Simulation summary

Formula, System, Functional, Remark, Result
O2* dissociation to 2 O* on Rh(211) pre-covered with 16.9 O atoms/nm², 1.07 nm² surface supercell, rev-vdW-DF2, "this method missed its lab check on clean surfaces' barriers; the surface itself rearranges; the layer rearranges into a higher form than its reference, and a lower one may exist; the layer has a lower arrangement that the search missed; may include a further rebuilding of the surface; the layer is metastable", barrier height from the adsorbed reactant to the transition state 0.48 eV
CHNH* dissociation to CNH* + H* at the (0001) surface of cobalt, -, rev-vdW-DF2, this method missed its lab check, barrier height from the adsorbed reactant to the transition state 0.80 eV
CHCHO(ads) → HCO(ads) + CH(ads) on Mo(110), -, r²SCAN+rVV10//rev-vdW-DF2, the same calculation in rev-vdW-DF2 missed its lab check, barrier height from the adsorbed reactant to the transition state 0.63 eV
the reaction Ti(N(CH3)2)2Cl* → Ti(N(CH3)2)Cl* + N(CH3)2* on Al-terminated γ-TiAl(110), -, optB88-vdW//rev-vdW-DF2, the same calculation in rev-vdW-DF2 missed its lab check, barrier height from the adsorbed reactant to the transition state 0.87 eV
Ta(CO)2* → Ta(CO)* + CO* on Al-terminated Al3Ta(110), -, r²SCAN+rVV10//rev-vdW-DF2, the same calculation in rev-vdW-DF2 missed its lab check, barrier height from the adsorbed reactant to the transition state 1.53 eV
reaction Al(C2H5)2(Cp)* → Al(C2H5)(Cp)* + C2H5* on Al/Ni-terminated NiAl(110), -, optB88-vdW//rev-vdW-DF2, the same calculation in rev-vdW-DF2 missed its lab check, barrier height from the adsorbed reactant to the transition state 0.12 eV; apparent activation energy relative to the gas-phase reactant -1.09 eV
reaction HCl* → Cl* + H* on Si-terminated tetragonal MoSi2(112) precovered with 4.8 Si per nm², 1.24 nm² surface supercell, RPBE//rev-vdW-DF2, -, "barrier height from the adsorbed reactant to the transition state 0.07 eV; apparent activation energy relative to the gas-phase reactant 0.15 eV; ΔΔE_TS (covered − clean, each vs. gas phase) -0.14 eV"
dissociation of adsorbed W(CH3) into W* and CH3* on W(110), -, optB88-vdW//rev-vdW-DF2, the same calculation in rev-vdW-DF2 missed its lab check, barrier height from the adsorbed reactant to the transition state 0.35 eV